At the r2SCAN+rVV10 level, the reaction Ca* + 2 F* + 2 NH3(g) → Ca vacancy + CaF2(NH3)2(g) at a top Ca atom (originally bonded to 7 F) on CaF2 (111) (1.52 nm^2 surface supercell) (remark: not checked against measurements) shows an overall reaction energy per atom removed of 4.69 eV.
According to RPBE//r2SCAN+rVV10, the etch reaction AlF3(s) + CH4(g) → AlF2(CH3)(g) + HF(g) of AlF3 bulk (R-3c) (remark: only r2SCAN+rVV10 has a lab check's verdict) has an overall reaction energy per atom removed of 3.44 eV.
According to HSE06-D3(BJ)//r2SCAN+rVV10, the reaction Hf* + 4 Cl* + 2 pyridine(g) → Hf vacancy + HfCl4(py)2(g) (py = pyridine) at a top Hf atom (originally bonded to 4 O and 3 Cl) on chlorine-terminated m-HfO2(-111) with a Cl surface density of 9.2 nm⁻² (1.31 nm^2 surface supercell) (remark: not checked against measurements; includes the strain of a crowded layer; may include a rearrangement of the surface) has an overall reaction energy per atom removed of -0.19 eV.
At the RPBE//r2SCAN+rVV10 level, the reaction Hf* + 4 F* + CO(g) → Hf vacancy + HfF4(CO)(g) at a top Hf atom (originally bonded to 6 F) on amorphous-phase HfF4 (1.39 nm^2 surface supercell) (remark: not checked against measurements; one site of one small amorphous model) shows an overall reaction energy per atom removed of 0.60 eV.